oxygen vacancy with added hydrogen and fluorine near the interface between amorphous SiO₂ and amorphous InGaZnO₄ (model 2), 0.4 Å into the a-SiO₂ from interface 1
functional: DFT-HSE06
remark: one site in one model; includes a wider rearrangement of the stack; its depth differs with its charge; not checked against measurements
passivation reaction energy (negative if exothermic) exchanging atoms with H2 molecules and F2 molecules (Fermi level at mid-gap of amorphous InGaZnO4): -7.00 eV
passivation reaction energy (negative if exothermic) from HF (Fermi level at mid-gap of amorphous InGaZnO4): -4.10 eV